Computed values

orthorhombic GeTiO4 (Cmmm) was studied in LDA+U (remark: without LO-TO splitting), where its highest optical phonon frequency at Γ equals 815 1/cm.
orthorhombic GeSiO4 (Cmmm) was studied in revPBE+D3(BJ) (remark: without LO-TO splitting), where its highest optical phonon frequency at Γ equals 882 1/cm.
rhombohedral MoAg (R-3m) was studied in MACE-MPA-0 (machine-learned potential) (remark: without LO-TO splitting), where its highest optical phonon frequency at Γ equals 157 1/cm.
Within PET-MAD-S 1.6 (machine-learned potential), Cs2TlGaI3F3 (R3m) (remark: without LO-TO splitting) is found to have a highest optical phonon frequency at Γ of 353 1/cm.
CoNi7Si3Ge (Pm) was studied in PET-OMat-S (machine-learned potential) (remark: without LO-TO splitting), where its highest optical phonon frequency at Γ equals 386 1/cm.
Bi5Sb3 (R3m) was studied in PET-OMAD-S (machine-learned potential) (remark: without LO-TO splitting), where its highest optical phonon frequency at Γ equals 116 1/cm.
Within SevenNet-0 (machine-learned potential), trigonal lanthanum lutetium oxide (LaLuO3) (P3m1) (remark: without LO-TO splitting) is found to have a highest optical phonon frequency at Γ of 515 1/cm.
Within PET-OMat-S (machine-learned potential), trigonal CdHgBe2S4 (P3m1) (remark: without LO-TO splitting) is found to have a highest optical phonon frequency at Γ of 606 1/cm.
Within PET-MAD-S 1.6 (machine-learned potential), rhombohedral Hg2AsCl (R3m) (remark: without LO-TO splitting) is found to have a highest optical phonon frequency at Γ of 198 1/cm.
tetragonal strontium tin oxide (SrSnO3) (I4/mcm) (on the lattice of SrTiO3) was studied in DFT-PBEsol (remark: without LO-TO splitting), where its highest optical phonon frequency at Γ equals 908 1/cm.
Within PET-OMat-S (machine-learned potential), orthorhombic HNiS2 (Cmcm) (remark: without LO-TO splitting) is found to have a highest optical phonon frequency at Γ of 1067 1/cm.
Within DFT-r2SCAN, trigonal HgZnSSe (P3m1) (remark: without LO-TO splitting) is found to have a highest optical phonon frequency at Γ of 296 1/cm.
BaPbTi2O6 (I4mm) was studied in DFT-PBEsol (remark: without LO-TO splitting), where its highest optical phonon frequency at Γ equals 786 1/cm.
tetragonal HfZrC2 (P4/mmm) was studied in DFT-PBE (remark: without LO-TO splitting), where its highest optical phonon frequency at Γ equals 549 1/cm.
B2 CoFe (-2% uniaxial strain along [110]) was studied in DFT-PBE (remark: without LO-TO splitting), where its highest optical phonon frequency at Γ equals 251 1/cm.
cubic potassium hydride (KH) (Fm-3m) was studied in PBE+D3 (remark: without LO-TO splitting), where its highest optical phonon frequency at Γ equals 456 1/cm.
Within GFN1-xTB (tight binding), orthorhombic SiGe7 (Amm2) (+1% uniaxial strain along [010]) (remark: without LO-TO splitting) is found to have a highest optical phonon frequency at Γ of 309 1/cm.
Within DFT-PBE, InGaSb2 (P3m1) (+2% biaxial strain in the (0001) plane) (remark: without LO-TO splitting) is found to have a highest optical phonon frequency at Γ of 184 1/cm.
hexagonal SrIn2P2 (P6_3/mmc) was studied in DFT-r2SCAN (remark: without LO-TO splitting), where its highest optical phonon frequency at Γ equals 286 1/cm.
Within SevenNet-l3i5+D3(BJ) (machine-learned potential), InAlO3 (R3m) (remark: without LO-TO splitting) is found to have a highest optical phonon frequency at Γ of 643 1/cm.
trigonal CdZnS2 (P3m1) was studied in revPBE (remark: without LO-TO splitting), where its highest optical phonon frequency at Γ equals 299 1/cm.
Pt2CuAl (P4/mmm) (+3.6% uniaxial strain along [001]) was studied in DFT-PBEsol (remark: without LO-TO splitting), where its highest optical phonon frequency at Γ equals 251 1/cm.
GeSi5 (Imm2) (at 8 GPa) was studied in DFT-PBEsol (remark: without LO-TO splitting), where its highest optical phonon frequency at Γ equals 543 1/cm.
Within MACE-MPA-0 (machine-learned potential), tetragonal LiAg2Al (P4/mmm) (+0.5% biaxial strain in the (001) plane) (remark: without LO-TO splitting) is found to have a highest optical phonon frequency at Γ of 330 1/cm.